First-principles data

compound, space group, case, theory, remark, top optical phonon [cm⁻¹]
N2 Nb3, R3̄c, -, DFT-HSE06, without LO-TO splitting, 612
Br2 Ca1 Cd1 O2 Pb1, Cm, -, SevenNet-l3i5 (machine-learned potential), without LO-TO splitting, 468
Al3 As1 In1 Sb3, Cm, P = 3 GPa, DFT-PBEsol, without LO-TO splitting, 370
O6 Pb1 Sr1 Te1, P312, -, DFT-r2SCAN, without LO-TO splitting, 674
Ca2La2CuAgP4, Cm, -, DFT-r2SCAN, without LO-TO splitting, 293
Al1 In5 P4 Sb2, P3m1, uniaxial [11̄00] strain of +1.5%, DFT-r2SCAN, without LO-TO splitting, 428
Ga1 Ni2 Pd1, P4/mmm, -0.8% (110) biaxial strain, DFT-HSE06, doubtful: it relaxed to a cell whose proportions differ from the given one's by over 8%; without LO-TO splitting, 250
As4 Ga1 In4 P1, R3m, -, DFT-PBEsol, without LO-TO splitting, 338
Ag1 Au3 Li4 O4, C2/m, -, DFT-PBEsol, without LO-TO splitting, 516
germanium diselenide, I4̄2d, +3% (110) biaxial strain, DFT-PBEsol, without LO-TO splitting, 286
Hg5 Mg3 S5 Te3, P3m1, -, PET-OMat-S (machine-learned potential), without LO-TO splitting, 345
Mg1 S5 Zn4, I4̄, -, DFT (LDA), without LO-TO splitting, 376